Simulation summary

Formula  Symmetry  Functional  Magnetic moment [μB per atom]
Eu₂PtCuAl₄  Amm2, #38  HSE06  1.8